DFT results

compound & symmetry & case & method & E$_{vac}$ − E$_{CBM}$ [eV] \\
\hline
InGaNAs(11$\bar{2}$0) & P3m1 & 5.6 Å slab & DFT-PBEsol & 4.68 \\